Y$_{6}$Pt$_{2}$N (P2$_{1}$/c, No. 14) by r²SCAN -> electric field gradient V$_{zz}$ at N -0.74 ×10²¹ V/m², (V$_{xx}$ − V$_{yy}$)/V$_{zz}$ at the N site 0.86, N NQCC (absolute value) 0.367 MHz, highest N NQR frequency 0.354 MHz
MnFeTe$_{2}$ (P$\bar{4}$m2, No. 115) by r2SCAN+rVV10 -> electric field gradient V$_{zz}$ at Mn -0.46 ×10²¹ V/m², (V$_{xx}$ − V$_{yy}$)/V$_{zz}$ at the Mn site 0.27, Mn NQCC (absolute value) 3.70 MHz, highest Mn NQR frequency 1.09 MHz, electric field gradient V$_{zz}$ at Fe -9.96 ×10²¹ V/m², (V$_{xx}$ − V$_{yy}$)/V$_{zz}$ at the Fe site 0.63
AcAuSbH (P3m1) by r²SCAN -> electric field gradient V$_{zz}$ at Ac 9.34 ×10²¹ V/m², (V$_{xx}$ − V$_{yy}$)/V$_{zz}$ at the Ac site 0.00, electric field gradient V$_{zz}$ at Sb -15.0 ×10²¹ V/m², (V$_{xx}$ − V$_{yy}$)/V$_{zz}$ at the Sb site 0.00, Sb NQCC (absolute value) 196 MHz, highest Sb NQR frequency 58.9 MHz
Ac$_{3}$FeGa$_{2}$O$_{9}$ (P$\bar{3}$m1, No. 164) by r2SCAN+U -> electric field gradient V$_{zz}$ at Fe -0.078 ×10²¹ V/m², (V$_{xx}$ − V$_{yy}$)/V$_{zz}$ at the Fe site 0.06, electric field gradient V$_{zz}$ at Ga -0.058 ×10²¹ V/m², (V$_{xx}$ − V$_{yy}$)/V$_{zz}$ at the Ga site 0.25, Ga NQCC (absolute value) 0.241 MHz, highest Ga NQR frequency 0.122 MHz
Na$_{2}$CuPd$_{2}$O$_{6}$ (C2/m, No. 12) by r2SCAN+U -> electric field gradient V$_{zz}$ at Na -0.94 ×10²¹ V/m², (V$_{xx}$ − V$_{yy}$)/V$_{zz}$ at the Na site 0.10, Na NQCC (absolute value) 2.35 MHz, highest Na NQR frequency 1.18 MHz, electric field gradient V$_{zz}$ at Cu 21.6 ×10²¹ V/m², (V$_{xx}$ − V$_{yy}$)/V$_{zz}$ at the Cu site 0.15
ScNi$_{4}$Zn (F$\bar{4}$3m, No. 216) by r²SCAN -> electric field gradient V$_{zz}$ at Sc 0.00 ×10²¹ V/m², electric field gradient V$_{zz}$ at Ni -2.47 ×10²¹ V/m², (V$_{xx}$ − V$_{yy}$)/V$_{zz}$ at the Ni site 0.00, Ni NQCC (absolute value) 9.69 MHz, highest Ni NQR frequency 4.84 MHz, electric field gradient V$_{zz}$ at Zn 0.00 ×10²¹ V/m²
Ba$_{2}$FeIr$_{3}$O$_{12}$ (R$\bar{3}$m, No. 166) by r²SCAN -> electric field gradient V$_{zz}$ at Ba -1.95 ×10²¹ V/m², (V$_{xx}$ − V$_{yy}$)/V$_{zz}$ at the Ba site 0.00, Ba NQCC (absolute value) 11.1 MHz, highest Ba NQR frequency 5.55 MHz, electric field gradient V$_{zz}$ at Fe 1.89 ×10²¹ V/m², (V$_{xx}$ − V$_{yy}$)/V$_{zz}$ at the Fe site 0.00
VGaAsO (P4/nmm) by r²SCAN -> electric field gradient V$_{zz}$ at O -4.32 ×10²¹ V/m², (V$_{xx}$ − V$_{yy}$)/V$_{zz}$ at the O site 0.00, O NQCC (absolute value) 2.67 MHz, highest O NQR frequency 0.802 MHz